Simulation summary

Task: estimate the r2SCAN+rVV10//rev-vdW-DF2 result for the reaction Rh(acac)(cod)* → Rh(cyclo[CH2CH2CHCHCH2CHCHCH])(acac)* + H* on Rh(211) (acac: acetylacetonate, cod: 1,5-cyclooctadiene) (remark: the same calculation in rev-vdW-DF2 missed its lab check; the slab's lower magnetic state isn't used).
Answer: barrier height from the adsorbed reactant to the transition state 0.38 eV and E_TS relative to the gas-phase reactant -3.87 eV

Q: What does r2SCAN on HSE06 geometries give for vanadium incorporated on the hafnium sublattice in m-HfO2 (charge +2, spin 1/2, about C1 symmetry, nucleus: O with 3 Hf at 2.14 to 2.20 Å and 1 O at 2.44 Å, with the most spin) (remark: a lower, rearranged state exists; in a test radical the isotropic part was over 25% off the all-electron value)?
A: The ¹⁷O isotropic hyperfine coupling constant is -86.6 MHz and the axial component of the ¹⁷O hyperfine tensor, (A∥ − A_iso)/2 is -106 MHz.

Q: What does HSE06 on r2SCAN geometries give for a Zn atom (bonded to 4 O; 2.87 Å from the defect) at an O vacancy (charge +2; the missing O was bonded to 1 In and 3 Zn; nearest metals Zn at 2.5 Å, In at 2.8 Å, Zn at 2.9 Å, Zn at 3.0 Å and Zn at 3.1 Å) in amorphous oxide of In and Zn in the atomic ratio 1:2 (remark: such values missed their lab check; a learned potential made the glass)?
A: The ⁶⁷Zn NMR quadrupolar coupling parameter C_Q is 32.6 MHz.

Task: estimate the r2SCAN result for ZnO in P6_3mc, no. 186 (wurtzite-type, uniaxial tension along [2-1-10] superimposed on a constant 8 GPa hydrostatic pressure, other stresses relaxed, stress and strain excluding the hydrostatic preload).
Answer: transverse strain ε_⊥ orthogonal to [0001] and the load under an applied tensile strain of 13.1% -8.3 %, transverse strain ε_⊥ orthogonal to [0001] and the load under an applied tensile strain of 13.8% -8.9 %, transverse strain ε_⊥ orthogonal to [0001] and the load under an applied tensile strain of 15% -9.7 % and transverse strain ε_⊥ orthogonal to [0001] and the load under an applied tensile strain of 17.5% -11.6 %

Q: What does PBEsol ΔSCF on r2SCAN+rVV10 geometries give for a surface F atom (bonded to 2 Al; 0.3 Å below the adsorbate-free surface's top heavy atom; one of 2 alike) beside reacted CF2 (split into C (on Al and N) and 2 × F (on Al)) on AlN (0001) face with adsorbed fluorine (F/top-layer Al atomic ratio = 0.75) (θ = 1.00 nm⁻²) (remark: its lab check passed, but had no case like this; the slab has an unscreened polarization field; the slab's own field lowers the top's lines by roughly 0.55 eV against the substrate's; other products may be lower)?
A: The F 1s BE (vs. E_vac of the adsorbate-free surface, one-point calibration to experiment) is 692.74 eV.

Task: estimate the LAK with a full core hole on r2SCAN geometries result for an O atom (neighbours In at 2.18 Å (which has 5 O), In at 2.26 Å (6 O), In at 2.28 Å (6 O), In at 2.32 Å (5 O); 2.53 Å from the defect) at an O vacancy (charge +2; the missing O was bonded to 4 In; nearest metals In at 2.3 Å, In at 2.4 Å, In at 2.6 Å, In at 2.7 Å and Ga at 3.3 Å) in amorphous In-Ga-Zn oxide (In:Ga:Zn = 3:2:1) (1 eV broadening, energy scale calibrated to ZnO's measured peak) (remark: such values missed their lab check; a learned potential made the glass; the structure isn't a minimum in HSE06).
Answer: O K-edge absorption onset at a cross section of 0.25 Mb 530.94 eV, O K-edge XAS intensity-weighted average energy (IWAE, 528–548 eV) 538.09 eV, photon energy of the 1st of 4 absorption maxima at the oxygen K edge 532.2 eV, energy position of oxygen K-edge XANES peak 2 of 4 536.4 eV, O K-edge photoabsorption peak location (no. 3 of 4) 538.3 eV and O K-edge XANES peak energy (peak 4 of 4) 542.2 eV

Task: estimate the LC-ωPBE-D3(BJ)/SMD//B3LYP-D4 result for the aqueous cleavage of the Ge-Ge bond of GeH2-Ge on an edge of a ten-atom cage cut from germanium and capped with H, as on a (100) face (a cluster model of germanium) by HF (3 further explicit waters, etchant at 1 mol/L, an alternative to the lowest path found, direct path with no adduct) (remark: this method missed its lab check; ωB97M-V's barriers for Ge and SiGe are far above those from measured etch rates).
Answer: largest free energy barrier at 25 °C measured from the reactants or any preceding minimum 188.8 kJ/mol

Task: estimate the optB88-vdW//rev-vdW-DF2 result for CH3OH(ads) → CH2OH(ads) + H(ads) on acetylacetonate-covered Mo(321) (1.8 ligands/nm²) (1.67 nm² cell, acac: acetylacetonate) (remark: the same calculation in rev-vdW-DF2 missed its lab check on clean surfaces' barriers; the layer has a lower arrangement that the search missed).
Answer: barrier height from the adsorbed reactant to the transition state 0.79 eV and reverse E_a relative to isolated adsorbed products 1.22 eV

Q: What does r2SCAN give for W at the coincidence interface of Rh(111) with N-terminated WC-type TaN(0001) (substituting for Rh 0.9 Å from the interface plane, one solute atom per 1.00 nm², matched at 16:13 surface cells, rotated by 13.9°, TaN strained by 1.5% and 1.5%) (remark: not checked against measurements; an idealized interface, with no sites tried inside the TaN)?
A: The ΔE_seg (bulk Rh substitutional reference, negative = exothermic segregation) is -0.11 eV.

Q: What does optB88-vdW//rev-vdW-DF2 give for the reaction RuF* → Ru* + F* on Ru/Si-terminated CsCl-type RuSi(110) precovered with 4.1 F per nm² (supercell area of 0.97 nm²) (remark: this method puts whole depositions too far uphill; the surface itself rearranges)?
A: The ΔE_r (each adsorbed species calculated separately) is 0.09 eV.

Q: What does PBEsol give for the band of the symmetric Al-O stretch of OH bonded to Al (mixed with the Al-O stretch of O bonded to Al and Si; bend of OH bonded to Al; one mode per cell) at the reacting site before the step Al-O-H* + Hf(NMe2)4 → Al-O-Hf(NMe2)3* + HNMe2 (earlier: AlMe3 monomer binds at O-H and loses Me as CH4, then H2O replaces the grafted group's Me with OH, releasing CH4 (twice)) on α-cristobalite SiO2(101) with 4.9 single silanols per nm² (1.6 nm² cell)?
A: The avg. bond length (stretching bonds) is 1.737 angstrom.

Task: estimate the r2SCAN+rVV10 result for acetylacetone (enol) adsorbed on bare Si(111), with adatoms and rest atoms (2×2) (coverage 0.65 per nm², intact) (remark: at best metastable, as a reacted form is lower in r2SCAN+rVV10).
Answer: adsorption-induced change in vacuum level, ΔE_vac -0.28 eV

Q: What does r2SCAN molecular dynamics give for one impact of a neutral 50 eV Ar atom on free monolayer of h-BN (incident at 75° from the normal, on a line that passes 1.75 Å from N at the top and 1.78 Å from B at the top, slab at 0 K, depths below the host's highest atom, negative above it) (remark: one trajectory, not a mean)?
A: The net potential-energy increase ΔE_p after 0.8 fs is -0.03 eV, the net potential-energy increase ΔE_p after 5 fs is -0.02 eV, the net potential-energy increase ΔE_p after 9.2 fs is 0.01 eV, the net potential-energy increase ΔE_p after 13.4 fs is 0.08 eV, the net potential-energy increase ΔE_p after 17.6 fs is 0.18 eV and the net potential-energy increase ΔE_p after 21.8 fs is 0.36 eV.

Q: What does RPBE//rev-vdW-DF2 give for the Co(CH2CHCH2)(CO)3* → Co(CH2CHCH)(CO)3* + H* step on Si-terminated CoSi2(111) at a N(CH3)2 precoverage of 2.7 nm⁻² (supercell area of 1.49 nm²) (remark: the reactant is unbound in this method, so this means little)?
A: The barrier height from the adsorbed reactant to the transition state is 1.04 eV.

Q: What does PBEsol give for ZnO:Li,B (4.17 and 4.17 cat%, respectively), layered hexagonal structure with the layers fixed flat (no applied stress, one SQS realization with cell contents Zn44Li2B2O48) (remark: not checked against measurements)?
A: The cell parameter a is 3.350 angstrom and the lattice constant c is 4.585 angstrom.

Q: What does r2SCAN+rVV10 give for initially bare tetragonal SrTiO3(001), TiO2-ended, after replacing 14.9 O per nm² by S (1.21 nm² supercell) (remark: a rebuilt layer, which a real surface needn't reach)?
A: The modification-induced vacuum level shift, measured against the potential deep inside the slab is 1.27 eV.